formula & symmetry & case & method & result & lab value \\
\hline
CdPSe3 & R-3 & +2% biaxial strain in the (0001) plane & HSE06@PBE & theoretical energy gap 1.82 eV & unstrained CdPSe3 (rhombohedral, R-3): band gap = 2.28 eV \\
rhombohedral YSc$_4$N$_5$ & R$\bar{3}$m, no. 166 & - & r²SCAN & harmonic average of the effective mass of holes over crystal directions 0.353 mₑ & - \\